With HSE06 hybrid DFT, we obtain for orthorhombic Y-Sc-Zr-Cu compound YScZr<sub>6</sub>Cu<sub>4</sub> (Amm2) (remark: doubtful: it includes the strain energy of another functional's geometry) a configurational energy (I4mm ordering taken as zero) of 1.168 meV/atom.
Calculations on triclinic La<sub>3</sub>NdTe<sub>4</sub>Cl<sub>4</sub> (P-1) with PET-OMat-S (machine-learned potential) yield a configurational energy (I4mm ordering taken as zero) of -0.737 meV/atom.
With DFT-LDA, we obtain for HfTiV2Ge2 (Cmmm) (remark: doubtful: it includes the strain energy of another functional's geometry) a configurational energy (I4mm ordering taken as zero) of 1.387 meV/atom.
With PET-OMAD-S (machine-learned potential), we obtain for orthorhombic Ta-V-Pd compound TaV<sub>3</sub>Pd<sub>4</sub> (Pmm2) (remark: doubtful) a configurational energy (I4mm ordering taken as zero) of -10.10 meV/atom.
Calculations on orthorhombic Nb-Mo-Al compound Nb<sub>3</sub>MoAl<sub>4</sub> (Pmm2) with r2SCAN meta-GGA (remark: doubtful: it includes the strain energy of another functional's geometry) yield a configurational energy (I4mm ordering taken as zero) of -2.723 meV/atom.
With B1WC, we obtain for MgRbCsI₄ (Cmcm) (remark: doubtful: it includes the strain energy of another functional's geometry) a configurational energy (I4mm ordering taken as zero) of 0.352 meV/atom.
Calculations on orthorhombic W-Ir-Rh-Al compound W<sub>2</sub>IrRh<sub>3</sub>Al<sub>2</sub> (Cmmm) with SCAN (remark: doubtful: it includes the strain energy of another functional's geometry) yield a configurational energy (I4mm ordering taken as zero) of -0.102 meV/atom.
Calculations on monoclinic LaSnO<sub>2</sub>Br (Cm) with r2SCAN meta-GGA yield a configurational energy (I4mm ordering taken as zero) of 25.31 meV/atom.
With rev-vdW-DF2, we obtain for BaSrHfS4 (Cmcm) a configurational energy (I4mm ordering taken as zero) of 0.965 meV/atom.
Calculations on orthorhombic Rb<sub>2</sub>I<sub>3</sub>BrF<sub>2</sub> (Pmm2) with SOGGA (remark: doubtful: it includes the strain energy of another functional's geometry) yield a configurational energy (I4mm ordering taken as zero) of -6.925 meV/atom.